## reaction CuCl* → Cu* + Cl* on Al-terminated θ-CuAl2(001) precovered with 2.7 Al per nm², in-plane cell area 1.46 nm²
rev-vdW-DF2 results
remark: this method puts whole depositions too far uphill; the surface itself rearranges; an adsorbed state may be short-lived
energy of reaction with all species adsorbed separately: -0.34 eV

## the reaction CNH* → CN* + H* on W(110)
optB88-vdW//rev-vdW-DF2 results
remark: not checked against measurements
energy of reaction with all species adsorbed separately: -0.81 eV

## hydrogenated amorphous silicon carbonitride (SiCN:H) with 39% H (modelled as Si36N22C28H54), reaction Si-C + H2O → Si-OH + H-C of one molecule with one Si-C bond, at one 1.89 Å bond picked as typical, with the attacked Si bonded to 3 N and 1 C, and the leaving C to 2 H and 2 Si at angles of 107°, 110° and 115° to the bond
r2SCAN on r2SCAN+rVV10 geometries results
remark: the same calculation in r2SCAN+rVV10 missed its lab check on reaction energies; the glass is a bond-switching model
energy change on reaction, starting from the free gas and the gas-free glass (negative when favoured): 0.33 eV

## amorphous SiO2 with 4.1 OH per nm², reaction O-H* + MoF6 → O-MoF5* + HF at a full inhibitor layer of butylphosphonic acid (bound by BuPO3H2 + OH* → PC4H10O3* + H2O; 3.4 per nm²), less one molecule per cell,, 1.45 nm² cell
rev-vdW-DF2//r2SCAN+rVV10 results
remark: not checked against measurements; one patch of a glass that a learned potential made; the slab has a lower form
energy change of reaction from isolated reactants to adsorbed products: 0.18 eV

## surface reaction CH(ads) + O(ads) → OH(ads) + C(ads) on Ru(0001)
optB88-vdW//rev-vdW-DF2 results
remark: not checked against measurements
energy of reaction with all species adsorbed separately: 0.81 eV

## dimer-reconstructed Si(100)-(2×1) surface with each dimer atom capped by one Cl, etch step (*Si)SiCl3 → *SiCl + SiCl2(g) (SiCl2 leaving; once the site has reacted with 2 Cl2), surface area of 1.18 nm² per cell
rev-vdW-DF2//r2SCAN+rVV10 results
remark: r2SCAN+rVV10 missed its lab check on desorption; includes the strain of a crowded layer
ΔE_rxn including desorption of the products: 0.55 eV
ΔE_des of the gaseous product: 0.14 eV

## Al(CH3)2* + ScI3* → Al(CH3)2I* + ScI2* on Al3Sc(111) (Al/Sc termination)
RPBE//rev-vdW-DF2 results
remark: this method puts whole depositions too far uphill
energy of reaction with all species adsorbed separately: 0.87 eV

## the reaction Mo(OH)* → MoO* + H* on Mo(321)
r2SCAN+rVV10//rev-vdW-DF2 results
remark: this method puts whole depositions too far uphill
energy of reaction with all species adsorbed separately: -1.26 eV

## Langmuir–Hinshelwood step cyclo[CCHCHCHCHCH](a) + O(a) → cyclo[CCCHCHCHCH](a) + OH(a) over Ir(211)
rev-vdW-DF2 results
remark: not checked against measurements
energy of reaction with all species adsorbed separately: 0.32 eV

## scission of surface-bound CH3CH(CH3)NCCHNC(CH3)CH3 into surface-bound CH3CH(CH3)NCCHN and CH3CCH3 on the Co/Si termination of CoSi(100)
r2SCAN+rVV10//rev-vdW-DF2 results
remark: not checked against measurements; the slab's lower magnetic state isn't used
energy of reaction with all species adsorbed separately: -0.01 eV

## formation of CH3* and SiH2* from SiH2CH3* on (10-11)-oriented hexagonal MoSi2 with a terminating Si layer
rev-vdW-DF2 results
remark: not checked against measurements
energy of reaction with all species adsorbed separately: -0.17 eV

## surface decomposition of SiH2N(CH3)2* to SiHN(CH3)2* + H* on the Si termination of NiSi2(111)
optB88-vdW//rev-vdW-DF2 results
remark: not checked against measurements
energy of reaction with all species adsorbed separately: -0.06 eV

## CHCHCH* → C2H2* + CH* on Si-terminated IrSi(011) (b < a < c)
optB88-vdW//rev-vdW-DF2 results
remark: not checked against measurements
energy of reaction with all species adsorbed separately: 1.24 eV

## CH2C(CH2)NC* → CH2CCH2* + CN* over Ni-terminated δ-Ni2Si (100) (b < a < c)
optB88-vdW//rev-vdW-DF2 results
remark: not checked against measurements
energy of reaction with all species adsorbed separately: 0.11 eV

## Rh(CO)3(ads) → Rh(CO)2(ads) + CO(ads) on Rh(111)
rev-vdW-DF2 results
remark: this method puts whole depositions too far uphill
energy of reaction with all species adsorbed separately: -0.18 eV

## amorphous Al2O3 with 7.2 OH per nm², reaction C4H4N* + H2 → pyrrole + H* at a full inhibitor layer of pyrrole (bound by pyrrole + OH* → C4H4N* + H2O; 2.7 per nm²), 1.11 nm² cell
optB88-vdW//r2SCAN+rVV10 results
remark: r2SCAN+rVV10 missed its lab check on layers' densities and losses; one patch of a glass that a learned potential made; the slab has a lower form
energy change of reaction from isolated reactants to adsorbed products: 0.87 eV
reaction energy between isolated reactants and isolated products: 1.68 eV
energy required to desorb the gaseous product: 0.81 eV

## NH2/OH/NH-terminated amorphous Si2N2O (1.7, 3.4 and 3.4 groups/nm², respectively), reaction O-H* + Hf(NMe2)4 → O-Hf(NMe2)3* + HNMe2 (with further changes of bonds; Hf(NMe2)4 = tetrakis(dimethylamido)hafnium), A = 1.18 nm² per cell
optB88-vdW//r2SCAN+rVV10 results
remark: not checked against measurements; its edge-sharing tetrahedra may be unusually reactive; one patch of a glass that a learned potential made; the slab has a lower form
reaction energy including product desorption, relative to the separated reactants, with the surface annealed: -1.85 eV

## amorphous MoO3 with 4.1 OH per nm² (a model of molybdenum's native oxide), reaction butanal → butanal* (bound by its C and its O), 1.46 nm² cell
ωB97M-V//r2SCAN+rVV10 results
remark: not checked against measurements; one patch of a glass that a learned potential made
energy change of reaction from isolated reactants to adsorbed products: -0.69 eV

## a-HfO2 (6.7 OH/nm²), reaction O-H* + AlMe2(OiPr) → O-AlMe(OiPr)* + CH4 (AlMe2(OiPr) = isopropoxodimethylaluminium), A = 1.19 nm² per cell
r2SCAN+rVV10 results
remark: not checked against measurements; one patch of a glass that a learned potential made
energy change of reaction from isolated reactants to adsorbed products: -3.54 eV
reaction energy between isolated reactants and isolated products: -3.24 eV
reaction energy including product desorption, relative to the separated reactants, with the surface annealed: -3.51 eV
energy required to desorb the gaseous product: 0.30 eV

## scission of surface-bound Al(CH2CHCH2)(C2H5)2 into surface-bound Al(C2H5)2 and CH2CHCH2 on the Al/Co termination of CoAl(110)
RPBE//rev-vdW-DF2 results
remark: this method puts whole depositions too far uphill; a bond is so stretched that an adsorbate may be little more than its pieces
energy of reaction with all species adsorbed separately: -0.13 eV

## AlN(0001), with NH2 on three in four of the top Al atoms and NH3 on the rest, reaction N-H* + Ru(dmbd)(CO)3 → N-Ru(CO)3(dmbd·H)* (Ru(dmbd)(CO)3 = tricarbonyl(2,3-dimethylbutadiene)ruthenium), 1.00 nm² cell
rev-vdW-DF2//r2SCAN+rVV10 results
remark: not checked against measurements; includes a surface proton's move; the polar slab has an unscreened field
energy change of reaction from isolated reactants to adsorbed products: 1.90 eV

## elementary step Mo(NH3)Br2* → MoBr2* + NH3* on the Mo/N termination of β-Mo2N(001)
r2SCAN+rVV10//rev-vdW-DF2 results
remark: this method puts whole depositions too far uphill; the program warned about an electronic state
energy of reaction with all species adsorbed separately: 0.07 eV

## scission of surface-bound CH3OH into surface-bound CH3 and OH on the Al/Ir termination of IrAl(110)
r2SCAN+rVV10//rev-vdW-DF2 results
remark: not checked against measurements
energy of reaction with all species adsorbed separately: -0.67 eV

## TiN(100) clean surface, reaction MoO2Cl* → MoO2* + Cl* (further dissociation; following MoO2Cl2 → MoO2Cl* + Cl*; the grafted Mo is bonded to one N and one Ti of the surface), A = 1.16 nm² per surface cell
RPBE//r2SCAN+rVV10 results
remark: not checked against measurements
ΔE to the best-site product found: 0.38 eV